Calculated properties

polar orthorhombic (Pca21) ZrO2 with Ce on 6.25% of the cation sites ((111) film at +1% biaxial strain, one quasi-random Zr30Ce2O64 cell, uniform polarization reversal with the polar and spacer layers swapping roles) was studied in DFT-r2SCAN (remark: not checked against measurements), where its barrier height for polarization switching equals 28.0 meV per formula unit, its end-point energy difference of the switching path (final minus initial) at fixed dopant arrangement equals 0.0 meV per formula unit and its Ps along c (ΔP/2) equals 46.1 μC/cm². polar orthorhombic (Pca21) ZrO2 ((011) film at +2% biaxial strain, uniform polarization reversal with oxygen crossing the cation planes, through Pbcm) was studied in r2SCAN+rVV10 (remark: not checked against measurements), where its barrier height for polarization switching equals 131.6 meV per formula unit, its Ps along c (ΔP/2) equals 70.0 μC/cm² and its spontaneous polarization along the film normal equals 48.4 μC/cm². Within HSE06 on r2SCAN+rVV10 geometries, wurtzite ZnO with 4.17% Na and 4.17% In on the cation sublattice (zero external stress, single Zn44Na2In2O48 SQS cell, lowest-lying free (unconstrained) switching path found, 48-f.u. cell) (remark: not checked against measurements) is found to have a barrier height for polarization switching of 49.5 meV per formula unit. polar orthorhombic (Pca21) ZrO2 with La on 6.25% of the cation sites and Mo on 3.12% of the cation sites (stress-free, one quasi-random Zr29La2MoO64 cell, uniform polarization reversal through the tetragonal structure) was studied in DFT-PBEsol (remark: not checked against measurements), where its barrier height for polarization switching equals 29.2 meV per formula unit, its end-point energy difference of the switching path (final minus initial) at fixed dopant arrangement equals -10.2 meV per formula unit and its Ps along c (ΔP/2) equals 50.9 μC/cm². Within DFT (LDA), polar o-Hf0.5Zr0.5O2 co-doped on the cation sublattice with Ge (3.12%) and Ce (3.12%) (fully relaxed, one Hf15Zr15GeCeO64 SQS, uniform shift-across (SA) switching path through Pbcm, O passing through the cation planes) (remark: not checked against measurements) is found to have a barrier height for polarization switching of 145.3 meV per formula unit, an end-point energy difference of the switching path (final minus initial) at fixed dopant arrangement of 2.4 meV per formula unit and a Ps along c (ΔP/2) of 71.3 μC/cm². Within DFT-r2SCAN, wz-ZnO with a cation-site Co concentration of 16.7% (zero external stress, single Zn40Co8O48 SQS cell, lowest-lying free (unconstrained) switching path found, 48-f.u. cell) (remark: not checked against measurements; a structure has almost no gap, so the k-mesh may be too coarse) is found to have a barrier height for polarization switching of 62.3 meV per formula unit. polar orthorhombic (Pca21) Hf0.5Zr0.5O2 with Sr on 3.12% of the cation sites and compensating vacancies on 1.56% of the O sites ((111) film at -1% biaxial strain, one quasi-random Zr16Hf15SrO63 cell, uniform polarization reversal with oxygen crossing the cation planes, through Pbcm) was studied in DFT-r2SCAN (remark: not checked against measurements), where its barrier height for polarization switching equals 152.7 meV per formula unit, its end-point energy difference of the switching path (final minus initial) at fixed dopant arrangement equals 0.5 meV per formula unit and its Ps along c (ΔP/2) equals 65.3 μC/cm². wurtzite AlN with 8.33% Zn and 8.33% Ti on the cation sublattice ((0001) film with εxx = εyy = +1% in the film plane, one Al40Zn4Ti4N48 SQS supercell, all dipoles reversed together via the layered hexagonal structure) was studied in HSE06 on r2SCAN+rVV10 geometries (remark: not checked against measurements), where its barrier height for polarization switching equals 285.7 meV per formula unit. Within DFT-r2SCAN, wurtzite AlN with 16.7% Ca and 16.7% Zr on the cation sublattice ((0001) layer, 0% biaxial strain, one quasi-random Al32Ca8Zr8N48 structure, lowest polarization-inversion path found with no constraint on the path, 48 formula units) (remark: not checked against measurements) is found to have a barrier height for polarization switching of 28.0 meV per formula unit. polar orthorhombic (Pca21) Hf0.5Zr0.5O2 with Lu on 6.25% of the cation sites and compensating vacancies on 1.56% of the O sites ((111) film at +2% biaxial strain, one quasi-random Hf15Zr15Lu2O63 cell, uniform polarization reversal with the polar and spacer layers swapping roles) was studied in r2SCAN+rVV10 (remark: not checked against measurements), where its barrier height for polarization switching equals 30.2 meV per formula unit, its end-point energy difference of the switching path (final minus initial) at fixed dopant arrangement equals 6.5 meV per formula unit, its Ps along c (ΔP/2) equals 43.6 μC/cm² and its spontaneous polarization along the film normal equals 24.8 μC/cm². Within HSE06 on r2SCAN+rVV10 geometries, polar orthorhombic (Pca21) ZrO2 with Al on 6.25% of the cation sites and Cl on 3.12% of the anion sites (stress-free, one quasi-random Zr30Al2O62Cl2 cell, uniform polarization reversal with oxygen crossing the cation planes, through Pbcm) (remark: not checked against measurements) is found to have a barrier height for polarization switching of 153.8 meV per formula unit. wurtzite AlN with 8.33% Mg and 8.33% Zr on the cation sublattice ((0001) layer, 0% biaxial strain, one quasi-random Al40Mg4Zr4N48 structure, lowest polarization-inversion path found with no constraint on the path, 48 formula units) was studied in DFT-r2SCAN (remark: not checked against measurements), where its barrier height for polarization switching equals 79.1 meV per formula unit. Within r2SCAN+rVV10, wurtzite AlN with Mg on 12.5% of the cation sites and Zr on 12.5% of the cation sites, with the dopants confined to every second basal plane (stress-free, Al36Mg6Zr6N48 cell, lowest unconstrained path found for polarization reversal in 48 formula units) (remark: not checked against measurements) is found to have a barrier height for polarization switching of 76.0 meV per formula unit. wurtzite Al0.75Sc0.25N with 2.08% Ca and 2.08% Si on the cation sublattice (zero external stress, single Al34Sc12SiCaN48 SQS cell, lowest-lying free (unconstrained) switching path found, 48-f.u. cell) was studied in DFT-PBEsol (remark: not checked against measurements), where its barrier height for polarization switching equals 68.9 meV per formula unit. wurtzite ZnO with Ca on 8.33% of the cation sites ((0001) film at +1% biaxial strain, one quasi-random Zn44Ca4O48 cell, uniform polarization reversal through the layered hexagonal structure) was studied in HSE06 on r2SCAN+rVV10 geometries (remark: not checked against measurements), where its barrier height for polarization switching equals 206.4 meV per formula unit. Within r2SCAN+rVV10, ZrO2 (polar orthorhombic Pca2₁) doped with Ga on 6.25% of the cation sublattice and charge-balanced by vacancies on 1.56% of O sites (film orientation (111), biaxial strain +2%, one Zr30Ga2O63 SQS, switching path: uniform, via Pbcm, oxygen through the cation planes) (remark: not checked against measurements) is found to have a barrier height for polarization switching of 155.1 meV per formula unit, an end-point energy difference of the switching path (final minus initial) at fixed dopant arrangement of 14.0 meV per formula unit, a Ps along c (ΔP/2) of 79.1 μC/cm² and a spontaneous polarization along the film normal of 45.0 μC/cm². Within DFT-r2SCAN, polar o-HfO2 co-doped on the cation sublattice with Mg (6.25%) and Nb (12.5%) (zero external stress, single Hf26Nb4Mg2O64 SQS cell, lowest-lying free (unconstrained) switching path found, 32-f.u. cell) (remark: not checked against measurements) is found to have a barrier height for polarization switching of 52.6 meV per formula unit. Within DFT (LDA), polar o-HfO2 co-doped on the cation sublattice with Si (3.12%) and Ti (3.12%) (zero pressure, single Hf30SiTiO64 SQS realization, uniform (no nucleation or domain walls) switching through the tetragonal phase) (remark: not checked against measurements; the tetragonal structure is distorted) is found to have a barrier height for polarization switching of 53.6 meV per formula unit, an end-point energy difference of the switching path (final minus initial) at fixed dopant arrangement of 4.2 meV per formula unit and a Ps along c (ΔP/2) of 53.1 μC/cm². polar o-Hf0.5Zr0.5O2 co-doped on the cation sublattice with La (6.25%) and Ta (6.25%) (film orientation (001), biaxial strain 0%, one Hf14Zr14La2Ta2O64 SQS, switching path: uniform, via Pbcm, oxygen through the cation planes) was studied in DFT (LDA) (remark: not checked against measurements), where its barrier height for polarization switching equals 139.0 meV per formula unit, its end-point energy difference of the switching path (final minus initial) at fixed dopant arrangement equals -0.2 meV per formula unit and its Ps along c (ΔP/2) equals 68.3 μC/cm². polar orthorhombic (Pca21) Hf0.5Zr0.5O2 with Ba on 3.12% of the cation sites and compensating vacancies on 1.56% of the O sites ((001) film at +1% biaxial strain, one quasi-random Zr16Hf15BaO63 cell, uniform polarization reversal with oxygen crossing the cation planes, through Pbcm) was studied in r2SCAN+rVV10 (remark: not checked against measurements), where its barrier height for polarization switching equals 147.4 meV per formula unit, its end-point energy difference of the switching path (final minus initial) at fixed dopant arrangement equals 0.9 meV per formula unit and its Ps along c (ΔP/2) equals 65.5 μC/cm². tin-doped Hf0.5Zr0.5O2 in the polar Pca2_1 phase, Sn on 6.25% of cation sites ((111) layer under equibiaxial strain of 0%, one Hf15Zr15Sn2O64 special quasi-random cell, domain-wall-free polarization reversal through the tetragonal phase) was studied in HSE06 on r2SCAN+rVV10 geometries (remark: not checked against measurements), where its barrier height for polarization switching equals 53.8 meV per formula unit. HfO2 (polar orthorhombic Pca2₁) doped with Er on 6.25% of the cation sublattice and charge-balanced by vacancies on 1.56% of O sites (film orientation (001), biaxial strain +2%, one Hf30Er2O63 SQS, switching path: uniform, via Pbcm, oxygen through the cation planes) was studied in HSE06 on r2SCAN+rVV10 geometries (remark: not checked against measurements), where its barrier height for polarization switching equals 202.8 meV per formula unit. Within r2SCAN+rVV10, polar orthorhombic (Pca21) HfO2 with Y on 6.25% of the cation sites and V on 6.25% of the cation sites (stress-free, one quasi-random Hf28Y2V2O64 cell, uniform polarization reversal with the polar and spacer layers swapping roles) (remark: not checked against measurements; another path to the same state is lower) is found to have a barrier height for polarization switching of 51.7 meV per formula unit. Hf0.5Zr0.5O2 (polar orthorhombic Pca2₁) doped with Y on 12.5% of the cation sublattice and charge-balanced by vacancies on 3.12% of O sites (film orientation (111), biaxial strain 0%, one Hf14Zr14Y4O62 SQS, switching path: uniform, via Pbcm, oxygen through the cation planes) was studied in DFT-PBEsol (remark: not checked against measurements), where its barrier height for polarization switching equals 167.5 meV per formula unit, its end-point energy difference of the switching path (final minus initial) at fixed dopant arrangement equals 19.9 meV per formula unit and its Ps along c (ΔP/2) equals 70.6 μC/cm². Within r2SCAN+rVV10, ZrO2 (polar orthorhombic Pca2₁) doped with Be on 3.12% of the cation sublattice and charge-balanced by vacancies on 1.56% of O sites (Zr31BeO63 SQS (one configuration), (001) film strained biaxially by -2%, collective polarization reversal with role reversal of polar and spacer layers) (remark: not checked against measurements) is found to have a barrier height for polarization switching of 24.5 meV per formula unit, an end-point energy difference of the switching path (final minus initial) at fixed dopant arrangement of -12.0 meV per formula unit and a Ps along c (ΔP/2) of 52.3 μC/cm². polar orthorhombic (Pca21) ZrO2 with Y on 9.38% of the cation sites and V on 9.38% of the cation sites (stress-free, one quasi-random Zr26Y3V3O64 cell, uniform polarization reversal through the tetragonal structure) was studied in DFT-PBEsol (remark: not checked against measurements; the polar phase is strongly distorted), where its barrier height for polarization switching equals 20.2 meV per formula unit, its end-point energy difference of the switching path (final minus initial) at fixed dopant arrangement equals 9.6 meV per formula unit and its Ps along c (ΔP/2) equals 39.5 μC/cm². Within DFT-r2SCAN, orthorhombic Pca2_1 HfO2 with Gd and Si on 12.5% and 6.25% of the cation sites and compensating V_O on 3.12% of the O sites (zero external stress, single Hf26Gd4Si2O62 SQS cell, lowest-lying free (unconstrained) switching path found, 32-f.u. cell) (remark: not checked against measurements; the polar phase is strongly distorted; the path passes a structure below both polar states) is found to have a barrier height for polarization switching of 22.0 meV per formula unit. Hf0.5Zr0.5O2 (polar orthorhombic Pca2₁) doped with Er on 6.25% of the cation sublattice and charge-balanced by vacancies on 1.56% of O sites (film orientation (111), biaxial strain -2%, one Hf15Zr15Er2O63 SQS, switching path: uniform, via Pbcm, oxygen through the cation planes) was studied in DFT-r2SCAN (remark: not checked against measurements), where its barrier height for polarization switching equals 146.7 meV per formula unit, its end-point energy difference of the switching path (final minus initial) at fixed dopant arrangement equals 9.7 meV per formula unit and its Ps along c (ΔP/2) equals 66.6 μC/cm². Within DFT (LDA), polar o-Hf0.5Zr0.5O2 co-doped on the cation sublattice with Y (6.25%) and W (3.12%) (fully relaxed at zero stress, one Zr15Hf14Y2WO64 special quasirandom structure, uniform switching path that exchanges the polar and spacer layers) (remark: not checked against measurements) is found to have a barrier height for polarization switching of 43.7 meV per formula unit, an end-point energy difference of the switching path (final minus initial) at fixed dopant arrangement of 0.0 meV per formula unit and a Ps along c (ΔP/2) of 55.8 μC/cm². Within HSE06 on r2SCAN+rVV10 geometries, wurtzite AlN with Ca on 16.7% of the cation sites and Si on 16.7% of the cation sites ((0001) film at -3% biaxial strain, one quasi-random Al32Ca8Si8N48 cell, uniform polarization reversal through the layered hexagonal structure) (remark: not checked against measurements) is found to have a barrier height for polarization switching of 606.5 meV per formula unit. HfO2 (polar orthorhombic Pca2₁) doped with Lu on 6.25% of the cation sublattice and charge-balanced by vacancies on 1.56% of O sites (Hf30Lu2O63 SQS (one configuration), (111) film strained biaxially by -2%, collective polarization reversal with role reversal of polar and spacer layers) was studied in HSE06 on r2SCAN+rVV10 geometries (remark: not checked against measurements), where its barrier height for polarization switching equals 52.2 meV per formula unit. Within r2SCAN+rVV10, germanium-doped Hf0.75Zr0.25O2 in the polar Pca2_1 phase, Ge on 6.25% of cation sites (fully relaxed at zero stress, one Hf23Zr7Ge2O64 special quasirandom structure, uniform switching path that exchanges the polar and spacer layers) (remark: not checked against measurements; another path to the same state is lower) is found to have a barrier height for polarization switching of 45.7 meV per formula unit.